Simulation summary

* NbRhCo₂ in P4/mmm: PET-OMat-S (machine-learned potential) (remark: without LO-TO splitting) maximum zone-center phonon frequency (no LO-TO splitting) 234 cm⁻¹